First-principles data

ωB97X-D3(BJ) gives gaseous Mg(SMe)2⁻ (doublet, anion of: bis(methanethiolato)magnesium) a center-to-ligand d_min(Mg–S) of 2.381 Å, a maximum Mg–S distance (central atom to ligand) of 2.387 Å and a S–Mg–S interatomic angle of 112 degrees.